Calculated properties

1. Ag2HgSnS2Se2 (C2): B3PW91 computed E$_{gap}$ 0.94 eV
2. Ag$_{3}$AsS$_{4}$ (Pmn2$_{1}$): PBE0 computed E$_{gap}$ 2.31 eV
3. Ir$_{7}$Sn (Fm$\bar{3}$m), +2.4% uniaxial strain along [110]: DFT-PBEsol computed E$_{gap}$ 0.00 eV
4. Al5Sb3Te3 (Pmm2), +0.5% biaxial strain in the (001) plane: WC computed E$_{gap}$ 0.58 eV